At the HSE06 level, CdAs2 (#98) shows a formation energy per atom of -0.1 eV atom⁻¹. When it is measured, the formation enthalpy is -17.5 kJ/mol (tetragonal, 298 K). According to r²SCAN, Nb5V7O30 (#3) has an ion-clamped dielectric constant (r²SCAN) of 5.26. At the r2SCAN+rVV10, with faces that a learned potential relaxed and DFT didn't level, NaZnGa3GeTe4 (#198) shows a 5 nm particle formation energy from slabs optimized with a machine learning potential rather than DFT of -0.334 eV atom⁻¹. At the HSE06 level, BaGaI3 (#62) shows a formation energy per atom of -1.3 eV atom⁻¹. According to r²SCAN, TbNiSiH2 (P63/mmc) (remark: 4f moments left out) has a net spin moment of 0.0 μ_B/atom. At the r²SCAN level, CuMgBeAlS4 (#14) shows a net spin moment of 0.0 μ_B/atom. At the a search for hops corrected in HSE06 (with a learned potential, which alone relaxed some or all structures) level, Ba4Cu3O7 (#217) (ion: O, by: vacancy, directions: 3) shows an O vacancy migration barrier for 3D diffusion (HSE06) of 0.46 eV. At the r²SCAN level, RuZnAl2 (Fm-3m) shows a net spin moment of 0.0 μ_B/atom. According to r²SCAN, TiW2N5 (#63) has a net spin moment of 0.0 μ_B/atom. According to r2SCAN+U, Gd7Cu16WO32 (#5) (remark: the magnetic order is undecided) has a largest local moment of 6.87 Bohr magnetons. At the r²SCAN level, interstitial H in TaIrGe (F-43m) (remark: may include the filling of a band) shows a binding energy of an extra hydrogen atom to the host lattice of -1.63 eV. At the r²SCAN level, BePdSe2 (P42/mmc) shows a density of 5.84 g cm⁻³, an E_hull (compound itself excluded from the hull) of 37 meV/atom and a cohesive energy (E_coh) of 3.87 eV atom⁻¹. According to r²SCAN, Ac2CuO4 (#57) has a cell volume per atom of 15 Å³ per atom. At the r²SCAN level, V3Tc2 (1 0 2) (#139) shows a specific surface energy of 3.5 J/m2. At the r²SCAN level, a neutral vacant oxygen site (Va_{O}) in AgCuO2 (#12) shows a total magnetic moment change ΔM upon vacancy formation of 0.00 Bohr magnetons. According to HSE06, BaAl2Ir2O7 (#176) has a theoretical minimum direct band gap of 3.50 eV, a theoretical electronic band gap E_g with SOC included of 3.17 eV, a density of 7.36 g cm⁻³ and an E_hull (compound itself excluded from the hull) of 114 meV/atom. According to r2SCANh, Ca8Sn2Te9 (#166) has a net spin moment of 0.0 μ_B/atom. According to r²SCAN, CuGa2AsSe2 (#119) has a cell volume per atom of 22 Å³ per atom. According to r²SCAN, HfZnAsN (R-3m) has a bulk modulus B of 124 GPa. According to r2SCAN+U+rVV10, Cu15O14(O2) (P-1) has a cell volume per atom of 10 Å³ per atom. At the vdW-DF-cx level, Sb(SeO3)F3 (#147) shows a formation energy per atom of -1.5 eV atom⁻¹. At the LDA level, La5Sc (1 3 2) (#63) shows an E_vac − E_F of 3.3 eV. According to r²SCAN, the (11-1) surface of TiNb2Co2NiSi3 (P21/c) (no spin) has a specific surface energy of 2.8 J/m2. At the r2SCAN+rVV10 level, ordered SrGe0.5Si0.5 (#38) shows a cell volume per atom of 28 Å³ per atom.